Simulation summary

1. bare TiN(100) surface, Cl atom (bonded to Ti of the surface) of reacted SiMe2Cl2 (split into C2H6ClSi (on Ti) and Cl (on Ti)), surface concentration Γ = 0.86 nm⁻²: r2SCAN+rVV10 (remark: other products may be lower) adsorbate–surface Cl–Ti bond length 2.36 angstrom, height above the topmost non-hydrogen atom of the adsorbate-free surface 2.4 angstrom